PdRbPS₄ (I4/mcm, no. 140) by r²SCAN+rVV10 → V/N 28.7 Å³ per atom
Sn₂SrGe₂ (P3̄m1, no. 164) by DFT-r2SCAN → V/N 28.1 Å³ per atom